r²SCAN ΔSCF predicts that Ti on Hf's site next to a vacancy of O in HfSiO4 (I41/amd) (charge 0, atom: Ti with 7 O at 2.02 to 2.24 Å, part of the defect) (remark: such values missed their lab check, which had only other elements) has a Ti 2p initial-state CLS vs. Ti_Hf (q = 0) of -0.67 eV.